Formula  Space group  System  Theory  Remark  Result
PtNi5Co2Fe8  I-42m  pair in the middle configuration  r2SCAN  -  electronic density of states near the Fermi level (within about 0.4 eV) 0.731 states/eV per atom; spin polarization near the Fermi level -63.24 %; net spin magnetic moment per cell 60.95 μB; highest spin moment of any atom 3.090 μB; pair association energy (negative favors association) -0.085 eV
Co2Fe7  P-3m1  -  r2SCAN  -  electronic density of states near the Fermi level (within about 0.4 eV) 0.506 states/eV per atom; spin polarization near the Fermi level -44.07 %; highest spin moment of any atom 2.894 μB
Pt2WGe3  Pmc21  neutral native germanium interstitial, supercell of 24 atoms  r2SCAN  -  electronic density of states near the Fermi level (within about 0.4 eV) 0.305 states/eV per atom
In3Ca7O2  Cmmm  neutral oxygen vacancy, supercell of 24 atoms  LDA  doubtful: the average over energy may be far from the value at the Fermi level itself, and can even change the other way  electronic density of states near the Fermi level (within about 0.4 eV) 0.448 states/eV per atom